Computed values

rev-vdW-DF2 with HSE06 band edges run on arsenic triselenide (As2Se3) (space group C2/m, #12), F_Se, Wyckoff letter i, multiplicity 4, first shell of 3 As, mean neighbour distance 2.64 Å, atoms exchanged with the pure elements (remark: not checked against measurements) finished: E_form (EF at midgap) = -2.02 eV, thermodynamically stable charge state at EF = E_VBM + Eg/2 = 1 e
r2SCAN with HSE06 band edges run on rutile tin dioxide (space group P42/mnm, #136), Al_Sn, Δμi = 0 for all elements, relative to the elemental phases (remark: not checked against measurements) finished: E_form (EF at midgap) = -1.31 eV, thermodynamically stable charge state at EF = E_VBM + Eg/2 = -1 e
r2SCAN+rVV10 with HSE06 band edges run on cristobalite-like germanium diselenide (space group I-42d, #122), Zr_Ge, Δμi = 0 for all elements, relative to the elemental phases (remark: not checked against measurements) finished: E_form (EF at midgap) = -2.32 eV, thermodynamically stable charge state at EF = E_VBM + Eg/2 = 0.00 e
rev-vdW-DF2 with HSE06 band edges run on tetragonal BaTiO3 (space group P4mm), interstitial F, with the pure elements as reservoirs (remark: the perfect host is probably unstable at 0 K; a lower state may be missing; not checked against measurements) finished: E_form (EF at midgap) = -0.52 eV, thermodynamically stable charge state at EF = E_VBM + Eg/2 = 1 e
rev-vdW-DF2 with HSE06 band edges run on gallium arsenide (GaAs), B_i, Δμi = 0 for all elements, relative to the elemental phases (remark: a lower state may be missing; not checked against measurements) finished: E_form (EF at midgap) = 3.64 eV, thermodynamically stable charge state at EF = E_VBM + Eg/2 = 1 e
r2SCAN with HSE06 band edges run on tetragonal lead titanate (space group P4mm, #99), Ni_Pb, Δμi = 0 for all elements, relative to the elemental phases (remark: not checked against measurements) finished: E_form (EF at midgap) = 1.18 eV, thermodynamically stable charge state at EF = E_VBM + Eg/2 = 0.00 e
rev-vdW-DF2 with HSE06 band edges run on 4H-SiC (space group P63mc), Pd on C's site, on the 2b site with 4 Si neighbours at a mean 1.88 Å, with the pure elements as reservoirs (remark: not converged with the cell's size; not checked against measurements) finished: E_form (EF at midgap) = 4.72 eV, thermodynamically stable charge state at EF = E_VBM + Eg/2 = 2 e
hybrid DFT (HSE06) run on zinc telluride (ZnTe), Ru_i, Δμi = 0 for all elements, relative to the elemental phases (remark: a lower state may be missing; a hybrid suits this metal reservoir poorly; not checked against measurements) finished: E_form (EF at midgap) = 2.51 eV, thermodynamically stable charge state at EF = E_VBM + Eg/2 = 0.00 e, defect formation energy ΔHD,q (q = +2, EF = EV) = 1.45 eV, defect formation energy ΔHD,q (q = +1, EF = EV) = 1.71 eV, defect formation energy ΔHD,q (q = 0, EF = EV) = 2.51 eV, defect formation energy ΔHD,q (q = -2, EF = EV) = 7.05 eV